DFT results

At the r²SCAN level, In2 S2 Se1(001) surface (space group I41/amd, no. 141) shows an ionization potential (IP) of 5.8 eV.
According to r²SCAN, the (001) surface of LiMn3O6 (space group I41/amd) has an ionization potential (IP) of 6.1 eV.